CH2CN(ads) → CHCN(ads) + H(ads) on Al/Cu-terminated η2-CuAl(001) in the b < c < a axis setting by r²SCAN+rVV10//rev-vdW-DF2 (remark: the same calculation in rev-vdW-DF2 missed its lab check) => activation energy from the adsorbed reactant 1.38 eV
Ti2N (P42/mnm), vacancy-mediated hafnium diffusion, on the Ti sublattice, in a pair with one Ti vacancy by optB86b-vdW on r²SCAN geometries (remark: not checked against measurements; activation energies built on it missed their lab check) => migration energy along [001] 2.31 eV, upper bound on the 3D migration barrier 2.34 eV, maximum saddle-point energy of the dopant-moving jumps, with the lowest dopant–vacancy pair as zero 2.20 eV
zincblende CdTe (F-43m), complex of cadmium-site indium and the cadmium vacancy, charge -1, atom: Te with 3 Cd at 2.78 to 2.79 Å, 2.6 Å from the defect by PBEsol ΔSCF on r²SCAN geometries (remark: such values missed their lab check, which had only other elements) => ΔBE(Te 3d) vs. defect-free bulk -0.68 eV
non-crystalline Ga-Zn oxide of metal composition Ga:Zn = 1:1, Zn atom (bonded to 2 O and 1 H; to 3 O without the defect; 1.71 Å from the defect) at an O vacancy holding one H (charge +1; as H on metal; the missing O was bonded to 2 Ga and 1 Zn; nearest metals Ga at 1.8 Å, Zn at 2.0 Å, Ga at 2.8 Å, Ga at 3.5 Å and Ga at 3.6 Å) by LAK on r²SCAN geometries (remark: such values missed their lab check; a learned potential made the glass) => electric quadrupole interaction constant C_Q(⁶⁷Zn) 44.0 MHz
c-Si, complex of gold at a substitutional site and a lithium interstitial, charge +1, spin 3/2, about C3v symmetry, nucleus: Si with 3 Si at 2.34 Å and 1 Au at 2.42 Å, 2.42 Å from the atom with the most spin by DFT-HSE06 (remark: the ground state is unsure; the isotropic part lacks core polarization) => weakest principal silicon-29 hyperfine coupling -0.08 MHz, ²⁹Si hyperfine parameter A2 (principal values ordered by magnitude) -0.08 MHz, ²⁹Si HF tensor principal value Aii (largest in magnitude) -32.5 MHz
α-cristobalite SiO2(101) with 4.9 single silanols per nm², reaction O-TaCl4* + H2 → O-TaHCl3* + HCl (co-reactant's ligand exchange; following O-H* + TaCl5 → O-TaCl4* + HCl; the grafted Ta is bonded to one O and one OH of the surface), 1.63 nm² cell by HSE06-D3(BJ)//r²SCAN+rVV10 (remark: not checked against measurements) => reactant Ead (negative for exothermic adsorption) -0.12 eV, overall reaction energy ΔE (isolated reactants → isolated products) 1.17 eV, ΔE_rxn (separated reactants → separated products, best site found) 1.10 eV, reaction energy ΔEr before product desorption, referenced to the separated reactants 0.88 eV, ΔE for desorption of the volatile product 0.30 eV
pristine Ru(0001), C atom (bonded to H and 2 C, and to Ru of the surface; one of 2 alike) of intact adsorbed HfCp2Me2, adsorption density 0.99 nm⁻² by r²SCAN+rVV10 (remark: partly dissociated, with a bond stretched by over 18%) => C–H bond length 1.08 angstrom, smallest bonded C–C distance 1.40 angstrom, maximum bond distance r_max(C–C) 1.46 angstrom, adsorbate–surface C–Ru bond length 2.44 angstrom, height above the topmost non-hydrogen atom of the adsorbate-free surface 2.4 angstrom
Si3H8* → SiH3SiH2* + SiH3* on Si-terminated TaSi2(10-12) with 7.9 CH3 nm⁻² preadsorbed, in-plane cell area 1.53 nm² by rev-vdW-DF2 (remark: this method missed its lab check on clean surfaces' barriers; the layer has a lower arrangement that the search missed; the surface itself rearranges; counts from the reactant's rearranged layer; the top may be too high, as its layer is in a higher form than the reactant's; any barrier to entering the layer is left out; further bonds break past the saddle) => transition-state energy relative to the gas-phase reactant 0.65 eV
Ni on Si's site near the interface of pseudomorphic Si0.75Ge0.25 on Si(001), Si0.75Ge0.25 side of interface 1, depth 2.1 Å, 4 Si first neighbours by DFT-HSE06 (remark: one site in one model; this method missed its lab check) => isotropic Ni-61 hyperfine coupling constant of the atom with the largest spin density, charge state +1 20.5 MHz
GaN(10-10) with one OH on each top Ga and one H on each top N, after adsorption of 1.0 HCl per nm², surface area of 0.99 nm² per cell by rev-vdW-DF2//r²SCAN+rVV10 (remark: a rebuilt layer, which a real surface needn't reach) => vacuum level shift relative to the unmodified surface, referenced to the electrostatic potential deep in the slab 0.03 eV
the aqueous cleavage of the Si-N bond of Si(NH2)F2-NHSiH3 (a cluster model of silicon nitride) by H2PO4⁻, 3 further explicit waters, etchant at 1 mol/L, associative path by PBE0-D3(BJ)/SMD//B3LYP-D4 (remark: this method missed its lab check) => Gibbs energy of the third reaction intermediate (adduct) minus the summed Gibbs energies of the individual reactants at 25 °C -16.6 kJ mol⁻¹, Gibbs free energy of the fourth transition state (2 H transfers) relative to the separated reactants at 25 °C -17.8 kJ mol⁻¹, ΔG(INT4) vs. separated reactants (adduct, 25 °C) -53.8 kJ mol⁻¹, G(TS5, Si–N cleavage) − G(separated reactants) at 25 °C -21.5 kJ mol⁻¹, ΔG of the product complex vs. separated reactants (25 °C) -55.9 kJ mol⁻¹
amorphous In-Ga-Zn oxide (In:Ga:Zn = 4:1:1), In atom (neighbours O at 2.04, 2.06, 2.11, 2.22 and 2.23 Å; nearest metal Ga at 3.09 Å; 3.73 Å from the defect) at an O vacancy with one H 2.9 Å away (charge 0; as H on metal; the missing O was bonded to 3 In and 1 Zn; the metals nearest to the vacant site are In at 2.1 Å, In at 2.2 Å, Zn at 2.3 Å, In at 2.3 Å and In at 3.6 Å) by DFT-r2SCAN (remark: not checked against measurements; a learned potential made the glass; it may ionize in a larger cell; this method's Ga and In couplings were 30 to 70% too small in two measured radicals; the isotropic part lacks core polarization; this form is never the stable one in HSE06) => a_iso(¹¹⁵In) 248 MHz, smallest-magnitude principal value of the ¹¹⁵In hyperfine tensor 242 MHz, principal ¹¹⁵In hyperfine coupling constant of intermediate magnitude 243 MHz, principal value of A(¹¹⁵In) with the largest magnitude 258 MHz
reaction AlH(CH3)I* → AlHI* + CH3* on θ-CuAl2(101) by non-spin-polarized r²SCAN+rVV10//rev-vdW-DF2 (remark: the same calculation in rev-vdW-DF2 missed its lab check; these minima needn't be the lowest) => Ea (forward, from the last local minimum before the TS) 0.011 eV, reverse barrier from the local minimum just after the transition state 0.184 eV
Al3Sc (Pm-3m), freestanding 1.3-nm-thick (110)-oriented thin film, 9 atomic planes, Al termination on each side, ordered O adsorption on the top surface at 4.2 atoms nm⁻² by PBEsol on rescaled r²SCAN geometries (remark: not checked against measurements) => surface binding energy per adsorbed O atom with respect to ½ O2 (negative if favourable, not ZPE-corrected) -4.15 eV
bare In0.5Ga0.5As (110) substrate, reacted SiCl4 (split into Cl3Si (on As) and Cl (on Ga)), adsorption density 0.69 nm⁻² by r²SCAN on r²SCAN+rVV10 geometries (remark: the alloy is an ordered stand-in; other products may be lower) => vacuum level (VL) shift due to the adsorbate, referenced to the adsorbate-free surface 0.22 eV
non-crystalline In–Ga–Zn oxide with [In]:[Ga]:[Zn] = 1:4:1, O atom (bonded to 1 In and 2 Ga; 2.61 Å from the defect) at an O vacancy holding one H (charge -1; as H on metal; the missing O was bonded to 1 In and 2 Ga; nearest metals In at 1.8 Å, Ga at 1.8 Å, Ga at 2.4 Å, Ga at 3.2 Å and Ga at 3.3 Å) by DFT-r2SCAN (remark: such values missed their lab check; a learned potential made the glass; metals trap two of the electrons, and in HSE06 such forms are almost never as stable as charge +1) => C_Q (e²qQ/h) of ¹⁷O 5.00 MHz, quadrupole asymmetry parameter η 0.73